Simulation summary

Task: estimate the DFT (r2SCAN) result for the (111) facet of orthorhombic W2C.
Answer: surface formation energy 2.82 J/m²

Task: estimate the r2SCAN+rVV10 result for the (213) facet of KAuH3 [I4/mmm].
Answer: surface formation energy 0.39 J/m²

Task: estimate the r2SCAN+rVV10 result for the (311) facet of Rb2GeBr6 [Fm-3m].
Answer: surface formation energy 0.24 J/m²

Q: What does DFT (r2SCAN) give for the (0001) facet of Mg2AsI6Br [P-3]?
A: The surface formation energy is 0.02 J/m².

Task: estimate the DFT-PBEsol result for the (10-10) facet of FeAl3N4 [P6_3mc].
Answer: surface formation energy 1.83 J/m²

Task: estimate the r2SCAN+rVV10 result for the (110) facet of GaAlN2 [I-42d].
Answer: surface formation energy 2.50 J/m²

Q: What does DFT (r2SCAN) give for the (001) facet of ScZrNb13 [I4mm]?
A: The surface formation energy is 1.03 J/m².

Task: estimate the DFT (r2SCAN) result for the (11-1) facet of Ca7Pd3O12 [C2].
Answer: surface formation energy 0.96 J/m²

Q: What does DFT (r2SCAN) give for the (301) facet of Cs6Al4O8(O2) [Imm2]?
A: The surface formation energy is 0.46 J/m².

Task: estimate the r2SCAN+rVV10 result for the (10-10) facet of YIn7N8 [P3m1].
Answer: surface formation energy 1.58 J/m²

Q: What does r2SCAN+rVV10 give for the (100) facet of Nb5GeSb2 [I4/mcm]?
A: The surface formation energy is 1.97 J/m².

Task: estimate the DFT (r2SCAN) result for the (11-24) facet of Sc2SiBSe [P-6m2].
Answer: surface formation energy 1.29 J/m²

Q: What does DFT (r2SCAN) give for the (11-21) facet of Y3NiRh2 [P-3m1] (spin-restricted)?
A: The surface formation energy is 1.41 J/m².

Task: estimate the DFT (r2SCAN) result for the (130) facet of MnGe3O8 [Cmmm] (remark: may be polar).
Answer: surface formation energy 1.40 J/m²

Task: estimate the DFT (r2SCAN) result for the (001) facet of HgTa3O7F3 [Amm2] (remark: perhaps lowered by a distortion).
Answer: surface formation energy 0.84 J/m²

Task: estimate the DFT (r2SCAN) result for the (11-23) facet of IrBe [P-6m2].
Answer: surface formation energy 2.78 J/m²

Q: What does r2SCAN+rVV10 give for the (110) surface of chalcopyrite BeSiAs2 [I-42d]?
A: The surface formation energy is 1.15 J/m².

Q: What does DFT (r2SCAN) give for the (11-2) facet of HgS2 [C2/c] (remark: perhaps lowered by a distortion)?
A: The surface formation energy is 0.10 J/m².

Task: estimate the DFT (r2SCAN) result for the (10-10) facet of WRu3 [P6_3/mmc].
Answer: surface formation energy 2.73 J/m²

Task: estimate the DFT-PBEsol result for the (001) facet of CsSr2LaNi8P8 [P4/nmm] (spin-restricted).
Answer: surface formation energy 0.34 J/m²

Task: estimate the DFT (r2SCAN) result for the (101) surface of Pd5AgHg2 [I4/mmm].
Answer: surface formation energy 1.12 J/m²

Q: What does DFT-PBEsol give for the (121) surface of Ta2NbNi2RuB4 [Pmm2] (no spin)?
A: The surface formation energy is 3.16 J/m².

Task: estimate the DFT (r2SCAN) result for the (110) surface of chalcopyrite MgSiP2 [I-42d].
Answer: surface formation energy 0.90 J/m²

Q: What does r2SCAN+rVV10 give for the (110) facet of K2Sn2S3 [I2_13]?
A: The surface formation energy is 0.31 J/m².